Calculated properties

Crystal  Symmetry  Theory  Result
SrBaHf2O6  P4/mmm  SevenNet-l3i5 (machine-learned potential)  bulk modulus 161 GPa
wurtzite InN  P63mc  PET-OMat-S+D3(BJ) (machine-learned potential)  lowest optical phonon at the zone centre (negative if imaginary) 90.21 cm⁻¹